DFT results

monoclinic ordered PtS0.25SeTe0.75 (#8) was studied in vdW-DF-cx, where its density of states within about 0.4 eV of the Fermi level equals 0.304 states/eV per atom.
Within PW91, cubic Te (#221) (remark: doubtful: it includes the strain energy of another functional's geometry) is found to have an energy relative to the C2/m structure of -5.32 meV/atom.
Within DFT (PBEsol), monoclinic NbO4Y (#4) ((001) biaxial strain, ε = -2%) is found to have a hole mass (harmonic mean over directions) of 1.673 m_e, an energy relative to the unstrained cell of 10.24 meV/atom and a mean in-plane stress, positive in tension of -6.830 GPa.
K3Br2I (I4/mmm) was studied in DFT (PBEsol), where its formation energy equals -1.76 eV/atom.
L11 PdPt ((0001) biaxial strain, ε = -2%) was studied in DFT (PBEsol), where its density of states within about 0.2 eV of the Fermi level equals 1.750 states/eV per atom, its mean Fermi velocity equals 3.605 10⁵ m/s, its energy relative to the unstrained cell equals 14.62 meV/atom and its mean in-plane stress, positive in tension equals -8.482 GPa.
VCoNiSi6 (I4mm) (+2% biaxial strain in the (001) plane) was studied in DFT (PBE), where its calculated band gap equals 0.00 eV.
Experimentally, Ni (Fm-3m) has a saturation moment per atom of 0.6 μB (bulk value). hexagonal close-packed Ni (ferromagnetic) was studied in vdW-DF-cx, where its net magnetic moment equals 0.64 μB/atom.
Within r2SCAN meta-GGA, Hf5Se6Te4 (P3m1) (remark: doubtful: it includes the strain energy of another functional's geometry) is found to have a formation energy of -1.31 eV/atom.
Within DFT (PBEsol), cubic perovskite F3KMn is found to have a formation energy of -2.54 eV/atom.
Within DFT (PBE), hexagonal CSTl2V (#187) is found to have a volume of 20.5 Å³/atom.
When unstrained Ga (Cmce) is measured, the band gap is 0 eV (a metal, no gap). Ga-I ((100) biaxial strain, ε = +2.4%) was studied in DFT (PBEsol), where its calculated band gap equals 0.00 eV.
monoclinic C3TaTiW (#12) was studied in PW91 (remark: doubtful: it includes the strain energy of another functional's geometry), where its formation energy equals -0.54 eV/atom.
Measurements on NTi (Fm-3m) find a = 4.242 Å (X-ray diffraction) and a density of 5.43 g/cm³ (face-centred cubic). Within DFT-LDA, NTi is found to have a lattice constant a of 4.176 Å, a density of 5.641 g/cm³, a mean distance to the nearest neighbour of 2.088 Å, a shortest distance from Ti to its first shell of neighbours of 2.088 Å and a longest distance from Ti to its first shell of neighbours of 2.088 Å.
Within DFT (PBE), AlGaMgSe4 (R3m) is found to have a volume of 24.7 Å³/atom.
In the lab, unstrained Fe0.5Ni0.5 (alloy, Fm-3m) shows an ordered moment of 2.54 μB (single crystal, for Fe, 300 K, disordered, neutron scattering). Within DFT (PBEsol), NiFe (Pmmn) (+1% biaxial strain in the (001) plane) is found to have a density of states within about 0.2 eV of the Fermi level of 0.895 states/eV per atom, a mean Fermi velocity of 2.822 10⁵ m/s, a spin polarisation near the Fermi level of -56.66 %, a largest spin moment on one atom of 2.516 μB, an energy relative to the unstrained cell of 2.348 meV/atom and a mean in-plane stress, positive in tension of 3.593 GPa.
Within DFT-LDA, Pb2ZrTiO6 (P4/mmm) is found to have a calculated band gap of 1.54 eV.
Within GFN1-xTB (tight binding), GeSn5 (P3m1) (-3% uniaxial strain along [0001]) is found to have an energy relative to the unstrained cell of 4.344 meV/atom and a uniaxial stress, positive in tension of -1.462 GPa.
orthorhombic InS2SbTe (#44) was studied in HSE06@PBE, where its calculated smallest direct gap equals 0.632 eV.
Within DFT (PBE), trigonal MoReS2Se2 (#156) is found to have a density of states within about 0.4 eV of the Fermi level of 0.415 states/eV per atom.
tetragonal Al2IrRh (#123) (lattice fixed to that of RhCoAl2) was studied in DFT-LDA, where its density of states within about 0.2 eV of the Fermi level equals 0.231 states/eV per atom and its mean Fermi velocity equals 4.817 10⁵ m/s.
Nb2O5 (Pbam) was studied in SevenNet-l3i5 (machine-learned potential) (remark: doubtful: it relaxed to a cell whose proportions differ from the given one's by over 8%), where its energy relative to the I4/mmm structure equals -56.40 meV/atom.
Measurements on unstrained InTe (tetragonal, I4/mcm) find a density of 6.29 g/cm³. hexagonal InTe (#194) ((0001) biaxial strain, ε = -3.6%) was studied in PBE+D3(BJ), where its lattice constant a equals 4.157 Å, its lattice constant c equals 17.89 Å, its density equals 6.013 g/cm³, its mean distance to the nearest neighbour equals 2.800 Å, its shortest distance from Te to its first shell of neighbours equals 2.826 Å and its longest distance from Te to its first shell of neighbours equals 2.826 Å.
Within rigid-ion Morse (force field), rhombohedral ordered MgSn0.5Ge0.5O3 (#146) is found to have an elastic constant C44 of 57.78 GPa, a Poisson's ratio (Hill average) of 0.294, a longitudinal speed of sound in a polycrystal of 7.188 km/s, a transverse speed of sound in a polycrystal of 3.885 km/s and an elastic Debye temperature of 586.5 K.
Within MACE-MPA-0 (machine-learned potential), LaLuO3 (P63/mmc) is found to have a shear modulus (Hill average) of 53.88 GPa, a Young's modulus (Hill average) of 141.3 GPa, an elastic constant C11 of 198.8 GPa, an elastic constant C12 of 110.2 GPa, an elastic constant C13 of 76.43 GPa and an elastic constant C33 of 203.2 GPa.